Computed values

LuTaO₄ (P2/c, No. 13) by PBE => mean distance from the Lu site to its 8 nearest neighbours 2.434 Å
LuYTa2O8 (C2) by PBE => mean distance from the Lu site to its 8 nearest neighbours 2.351 Å
LaLuTa₂O₈ (C2, No. 5) by PBE => mean distance from the Lu site to its 8 nearest neighbours 2.367 Å